Simulation summary

silicon (Si) (space group Fd-3m, no. 227), Si PKA, bonded to 4 Si, 144-atom cell at 0 K, kicked along [-1 -0.52 -0.09], 43° from pointing at a bonded neighbour, on a line that passes 1.2 Å from the Si atom 3.7 Å ahead, one trajectory after a recoil of 35.7 eV / r²SCAN molecular dynamics / recoil atom kinetic energy after 3.62 fs 33.68 eV / recoil atom kinetic energy after 5.11 fs 31.93 eV / recoil atom kinetic energy after 7.42 fs 29.11 eV / recoil atom kinetic energy after 11.48 fs 26.94 eV / recoil atom kinetic energy after 16.51 fs 24.43 eV / recoil atom kinetic energy after 24.59 fs 6.74 eV